formula  method  conduction-band effective mass [m_0]  expt.
B4 zinc(II) oxide  DFT-PBE  0.15  electron mass = 0.28 m_e (density-of-states)